compound & symmetry & functional & result \\
\hline
ordered Cs₁.₅Li₀.₅ThSe₃ & C2/m, No. 12 & r2SCAN+rVV10 & calculated SOC-corrected minimum direct gap 2.70 eV \\
BaIr₄Ge₆ & Fmm2, No. 42 & DFT-r2SCAN & N_5d(EF) of Ba in states/(eV·Ba atom) 0.090; N_5d(EF) of Ir in states/(eV·Ir atom) 0.16; N_4s(EF) of Ge in states/(eV·Ge atom) 0.012; N_4p(EF) of Ge in states/(eV·Ge atom) 0.13 \\